| Formula | Symmetry | Functional | Result |
|---|---|---|---|
| Y3HfPd12 | P4/mmm | r2SCAN meta-GGA | real dielectric function ε_1(633 nm) 24; Im(ε) at 633 nm 20 |
| RuCaO4F | C2/m | r2SCAN meta-GGA | mean combined spin moment of each Ru atom and the polarization it induces 1 μB |
| ordered Sr0.5Ca1.5LaSbO6 | P1 | r2SCAN meta-GGA | m_e* at 4° from the (010) plane normal 0.62 m_e; electron effective mass at 2° from the a axis 0.67 m_e; m_e* (4° from [001]) 0.69 m_e |
| Ba2CoB2O6 | C2/m | HSE06 hybrid DFT | theoretical E_gap 4.63 eV |